Calculations on spinel CdS4Y2 with PBE0 yield a calculated direct band gap of 2.844 eV.
Calculations on YAl3O6 (R3) with MACE-MPA-0 (machine-learned potential) yield a modulus of rigidity (Hill average) of 97.00 GPa, an isotropic Young's modulus in the Voigt–Reuss–Hill (VRH) scheme of 247.6 GPa, an elastic stiffness coefficient c11 of 359.4 GPa, an elastic stiffness coefficient c12 of 151.3 GPa, an elastic stiffness coefficient c13 of 91.17 GPa and an elastic stiffness coefficient c33 of 294.0 GPa.